DFT results

## lithium perchlorate (Cmcm, orthorhombic)
DFT-r2SCAN results
formation energy per atom: -0.64 eV per atom
experiment: LiClO4 (Pnma): formation enthalpy -368.6 kJ/mol

## Pb₂Fe₄O₈·H₂O (P1, triclinic)
r2SCAN+rVV10 results
formation energy per atom: -1.43 eV per atom

## rubidium metatitanate (Cmcm, orthorhombic), nonmagnetic calculation
r2SCAN+U results
formation energy per atom: -2.59 eV per atom

## SrAlGe (P6̄m2, hexagonal)
DFT-r2SCAN results
formation energy per atom: -0.56 eV per atom

## CsLuF₄ (Fmmm, orthorhombic)
DFT-r2SCAN results
formation energy per atom: -3.90 eV per atom

## CsMgCo₂O₆ (P1̄, triclinic)
DFT-r2SCAN results
formation energy per atom: -1.51 eV per atom

## TiGa₂ (I4₁/amd, tetragonal)
DFT-r2SCAN results
formation energy per atom: -0.48 eV per atom

## BaCuVS₄ (I4̄, tetragonal)
DFT-PBE results
formation energy per atom: -1.15 eV per atom

## rubidium hexafluoroantimonate (Fm3̄m, cubic)
DFT-PBE results
formation energy per atom: -2.55 eV per atom

## AsI₂F₃ (I4̄, tetragonal)
r2SCAN+D4 results
formation energy per atom: -1.41 eV per atom

## rubidium orthovanadate (I4̄2m, tetragonal)
r2SCAN+rVV10 results
formation energy per atom: -2.32 eV per atom

## MgV₂Rh₄Pd₅ (P4/mmm, tetragonal)
DFT-r2SCAN results
formation energy per atom: -0.38 eV per atom

## CsAuS (Pmma, orthorhombic)
r2SCAN+rVV10 results
formation energy per atom: -0.86 eV per atom

## lithium magnesium germanate (Pmn2₁, orthorhombic)
r2SCANh results
formation energy per atom: -2.37 eV per atom

## GdCo2 (Fd-3m)
DFT-r2SCAN results
formation energy per atom: -0.08 eV per atom

## ScMgNi₂Al₄ (Amm2, orthorhombic)
DFT-r2SCAN results
formation energy per atom: -0.53 eV per atom

## Mn₂OCl₂ (Fdd2, orthorhombic)
r2SCAN+U results
formation energy per atom: -1.71 eV per atom

## cobalt metagermanate (R3c, rhombohedral)
r2SCAN+U results
formation energy per atom: -1.61 eV per atom

## Sc₂Pt₂Al (P4/mbm, tetragonal)
DFT-r2SCAN results
formation energy per atom: -1.12 eV per atom

## GaSe₃S₃Br₃ (P1̄, triclinic)
r2SCAN+D4 results
formation energy per atom: -0.34 eV per atom

## Ba₂Mn₂GeAs₃ (Pm, monoclinic)
DFT-r2SCAN results
formation energy per atom: -0.88 eV per atom

## SbO₂F (Cc, monoclinic)
r2SCANh results
formation energy per atom: -1.71 eV per atom

## BaTiS3 (P63/mmc)
r2SCAN+rVV10 results
formation energy per atom: -1.96 eV per atom

## RbCrH₄ (C2/m, monoclinic)
r2SCAN+rVV10 results
formation energy per atom: -0.14 eV per atom

## BaRh2Zn3 (Cmcm)
DFT-r2SCAN results
formation energy per atom: -0.43 eV per atom

## MnNi₄Al (Cmcm, orthorhombic)
DFT-PBE results
formation energy per atom: -0.31 eV per atom

## PaSiN₃ (R3̄c, rhombohedral)
DFT-r2SCAN results
formation energy per atom: -1.34 eV per atom

## sodium metathioantimonite (Pna2₁, orthorhombic)
HSE06+D3 results
formation energy per atom: -0.74 eV per atom

## Gd₂InSn (I4/mmm, tetragonal)
DFT-r2SCAN results
formation energy per atom: -0.70 eV per atom

## Cr₂O₃F (Cmcm, orthorhombic)
r2SCAN+U results
formation energy per atom: -2.35 eV per atom

## KMnFeAs2 (I-4m2)
DFT-r2SCAN results
formation energy per atom: -0.51 eV per atom

## Rb₃AgI₄ (P4̄2₁c, tetragonal)
r2SCAN+rVV10 results
formation energy per atom: -1.34 eV per atom